DFT results

| crystal | symmetry | system | measured | theory | result |
|---|---|---|---|---|---|
| zinc blende aluminum phosphide | - | - | Vickers hardness 9.4 GPa (zincblende), Debye temperature 687 K (300 K) | LDA | empirically predicted hardness HV 7.120 GPa; aggregate compressional wave velocity VP 7.932 km/s; aggregate shear-wave velocity VS 4.452 km/s; θD^el 541.4 K |
| BiSbSTe2 | - | sheet, two layers, turned 180°, Te over Te | - | PBE+D3(BJ) | cell parameter a 4.170 Å; mean nearest-neighbour (NN) spacing 2.960 Å; z_max − z_min of the atomic positions 17.75 Å; spacing d between monolayer centers in the bilayer 10.78 Å |
| monoclinic C3 N3 Nb4 Ta2 | #6 | superlattice with a 1 + 1 repeat | - | PBE | calculated density 9.993 g/cm3; mean nearest-neighbour (NN) spacing 2.241 Å; cell parameter a 5.938 Å; length of lattice vector b 3.012 Å; cell length c 7.745 Å; β angle of the conventional unit cell 103.2 degrees |
| rhombohedral Mo2 S1 Se2 Te1 | #160 | superlattice with a 1 + 1 repeat | - | PET-MAD-S 1.6+D3(BJ) (machine-learned potential) | isotropic shear modulus μ (Hill approximation) 27.45 GPa; isotropic Young's modulus in the Voigt–Reuss–Hill (VRH) scheme 67.32 GPa; elastic constant C11 159.4 GPa; elastic constant C12 25.87 GPa; elastic constant C13 8.77 GPa; elastic constant C33 41.47 GPa |